DFT results

| Crystal | Case | Functional | Remark | Result |
|---|---|---|---|---|
| Al2O3 (amorphous, bare surface) | O atom (bonded to H and C, and to Al of the surface) of intact adsorbed acetylacetone (enol), 0.90 nm⁻² coverage | r2SCAN+rVV10 | one small patch, and a learned potential made the glass; at best metastable, as a reacted form is lower | O-H bond distance 0.97 angstrom; O-C bond distance 1.50 angstrom; r(O_ads–Al_surf) 2.01 angstrom; height relative to the topmost heavy atom of the surface before adsorption 1.0 angstrom |
| hydroxylated wurtzite ZnO(0001), with 5.6 bridging OH per nm² | surface O atom (bonded to H and Zn, and to Al of the adsorbate; donating an H bond to O; 0.7 Å above the adsorbate-free surface's top heavy atom) beside reacted AlMe3 (split into C2H6Al (on O) and CH3 (on Zn)), coverage 0.92 per nm² | r2SCAN+rVV10 | the slab has an unscreened polarization field; other products may be lower | O-H bond distance 0.99 angstrom; O-Zn bond distance 1.98 angstrom; substrate–adsorbate bond distance d(O–Al) 1.79 angstrom; H···O hydrogen-bond length (as donor) 1.72 angstrom |
| (0001) face of low quartz (α-SiO2), terminated by geminal silanols at 9.7 per nm² | surface O atom (bonded to H and Si, and to Ga of the adsorbate; donating an H bond to O; 0.1 Å below the adsorbate-free surface's top heavy atom) beside intact adsorbed GaCl3, 0.70 nm⁻² coverage | r2SCAN+rVV10 | - | O-H bond distance 1.02 angstrom; O-Si bond distance 1.66 angstrom; substrate–adsorbate bond distance d(O–Ga) 1.99 angstrom; H···O hydrogen-bond length (as donor) 1.56 angstrom |